Computed values

Fe (Im-3m, cubic) / DFT-PBEsol / DOS near E_F (about ±0.2 eV) 0.912 states/eV per atom / Fermi-surface average of v_F 4.139 10⁵ m/s / spin polarization around the Fermi energy 47.35 % / largest atomic spin magnetic moment 2.183 μ_B; vs measured: ordered moment = 2.22 μB (bcc, for Fe, polarised neutron diffraction)
YbGePCl (R3m), -0.8% biaxial strain in the (0001) plane / rev-vdW-DF2 / mean atomic volume 24 Å^3/atom
Nb5TaN6 (Cm, monoclinic) / PET-MAD-S 1.6 (machine-learned potential) / lowest optical-branch frequency at the BZ center (negative for an imaginary mode) 148.4 cm⁻¹
SnSi2C3 (P3m1) / rev-vdW-DF2 / mean atomic volume 13 Å^3/atom